amorphous SiO2 with 4.1 OH per nm², band of the antisymmetric C-H stretch of CH3 bonded to N (the higher in wavenumber of 2 such; one mode per cell) at the reacting site before the step O-H* + O-SiMe2(NMe2)* → (O)2SiMe2* + HNMe2 (earlier: SiMe2(NMe2)2 binds at O-H and loses NMe2 as HNMe2), 1.5 nm² cell / GGA-PBEsol (remark: not checked against measurements; one small patch, and a learned potential made the glass; rough, from few k-points) / in-plane infrared intensity Ix + Iy per cell: 4.9 km/mol
Si(100)-(2×1) with 0.5 ML OH and 0.5 ML H (one of each on every dimer, OH all on one side of the row), band of the rock of CH3 bonded to Si (mixed with the antisymmetric Si-C stretch of CH3 bonded to Si; the 2nd highest in wavenumber of 3 such; 2 modes per cell) at the reacting site after the step O-H* + SiMe3(NMe2) → O-SiMe3* + HNMe2, cell area 1.2 nm² / GGA-PBEsol (remark: not checked against measurements; the product may have lower forms) / IR band intensity per simulation cell (electric field along the surface normal): 0.5 km/mol